The (111) surface of Mn3SnB [Pm-3m] was studied in r2SCAN meta-GGA, where its surface energy equals 1.51 J/m2. tetragonal spinel Cu₂GeO₄ was studied in r2SCAN+U+rVV10, where its shear modulus equals 64 GPa and its Young's modulus equals 166 GPa. Gd2SnO5 [Pnma] was studied in r2SCAN+rVV10, where its calculated least direct gap equals 3.33 eV. Within r2SCAN meta-GGA, NiGe6 [P-3m1] is found to have a magnetic moment of 0.00 μB/atom. Within r2SCAN+rVV10, Y₂VTe₅ [No. 63] (remark: the magnetic order is undecided) is found to have a magnetic moment of 0.30 μB/atom. Within r2SCAN+rVV10, the (112) face of KTlBr₄ [No. 52] is found to have a surface energy of 0.18 J/m2. MnCo2Ge2 [P-3m1] was studied in r2SCAN meta-GGA, where its formation energy equals -0.08 eV/atom. Within r2SCAN+rVV10, Rh₂ZrS₅ [No. 15] is found to have a volume of 18.4 Å³/atom. Within r2SCAN+rVV10, Ga₂GeSb [No. 139] is found to have a formation energy of 0.20 eV/atom. The (0001) face of ScSiTe₃ [No. 148] was studied in r2SCAN+rVV10, where its ionization potential equals 5.67 eV. SrCaO2 [Fd-3m] was studied in r2SCAN meta-GGA, where its formation energy equals -3.07 eV/atom. nickel diselenide [No. 62] was studied in r2SCAN+rVV10, where its density equals 6.57 g/cm³, its energy above competing phases equals 52 meV/atom, its cohesive energy equals 3.73 eV/atom and its states at Fermi level equals 0.42 per eV per atom. As measured, NiSe2 (cubic, Pa-3) has a density of 6.795 g/cm³ (293 K, X-ray cell volume). MgMn₄Te₅ [No. 139] was studied in r2SCAN+rVV10, where its bulk modulus equals 25 GPa. Within HSE06 hybrid DFT, Ag₂SbXeF₁₁ [No. 15] is found to have a calculated band gap of 1.16 eV. Within r2SCAN+U+rVV10, Mn₂CrSbS₆ [No. 15] is found to have a calculated band gap of 0.00 eV. Within HSE06 hybrid DFT, TlSr₄Hf₁₂TaO₃₂ [No. 1] is found to have a calculated band gap with spin-orbit coupling of 4.77 eV, a density of 8.97 g/cm³ and an energy above competing phases of 8 meV/atom. Within r2SCAN meta-GGA, FePdPt [No. 65] is found to have a largest atomic moment of 3.40 μB, a magnetisation of 1.10 T, a size of the spin polarisation at Fermi level of 49 % and a lead of parallel spins over the best other order of 23 meV per magnetic atom. Within r2SCAN+rVV10, CaIrAs [No. 198] is found to have a bulk modulus of 99 GPa. Hf2GeO6 [P212121] was studied in r2SCAN+U, where its density equals 8.92 g/cm³. Within r2SCAN meta-GGA, BaLa₄Si₃O₁₃ [No. 173] is found to have a magnetic moment of 0.00 μB/atom. Within r2SCAN meta-GGA, ScCo₂Sn [No. 139] is found to have a density of 7.77 g/cm³, an energy above competing phases of 20 meV/atom, a cohesive energy of 4.53 eV/atom and a states at Fermi level of 0.27 per eV per atom. Within GGA-PBEsol, ScTiMn₃Ge [No. 186] is found to have a calculated band gap of 0.00 eV. Within GGA-PBEsol, Fe7Al8 [P4/mmm] is found to have a magnetic moment of 0.34 μB/atom. Within r2SCAN+rVV10, BiSc₃O₆ [No. 13] is found to have a density of 5.72 g/cm³, an energy above competing phases of 78 meV/atom and a cohesive energy of 6.42 eV/atom.